crystal	system	functional	remark	lowest-formation-energy charge state with the Fermi level at the valence band edge of amorphous InGaZnO4 [e]	stable charge state at the CBM of amorphous InGaZnO4 [e]
carbon substituting for oxygen together with added hydrogen near the amorphous SiO2/amorphous InGaZnO4 interface	distance from interface 1 into the amorphous InGaZnO4: 4.0 Å	HISS	one site in one model; shallow levels aren't counted; the passivant doesn't stay bonded at the defect; includes a wider rearrangement of the stack; its depth differs with its charge	7	5